{"compound": "β-Ga2O3", "space_group": "C2/m", "system": "Zn on Ga's site next to Zn on Ga's site, in its lowest form at each charge", "method": "DD-r2SCAN", "remark": "the pair may not be bound; its two charges lie on unlike sites or axes; not checked against measurements", "trap level E_t − E_v (1−/2−) [eV]": 2.50, "pressure coefficient of the (-1/-2) transition level relative to the valence band maximum [meV/GPa]": -3, "pressure coefficient of the (-1/-2) transition level relative to the conduction band, as depth below the CBM [meV/GPa]": 48}
{"compound": "monoclinic HfO2", "space_group": "#14", "system": "hydrogen–magnesium complex (H_i–Mg_Hf), net spin 0 μB at charge +1 and 1 μB at charge 0", "method": "DD-r2SCAN", "remark": "one charge is never the lowest (negative U)", "trap level E_t − E_v (1+/0) [eV]": 1.65, "donor ionization energy (1+/0) [eV]": 4.93}